Calculated properties

## amorphous SiO2 with 4.1 F per nm², etch step (*O)2SiF2 + Cl2(g) → (*O)SiClF2 + *OCl (Cl2 breaking the Si-O back bond), at a site where one Si atom starts bonded to F at 1.56, F at 1.58, O at 1.60, O at 1.61 Å, 1.45 nm² cell
r2SCAN+rVV10 results
remark: one patch of a glass that a learned potential made; one site of one small amorphous model; the surface is metastable, as it has a lower form
bond length of the newly formed Si–Cl bond in the product state: 2.00 Å
bond length of the newly formed O–Cl bond in the product state: 1.68 Å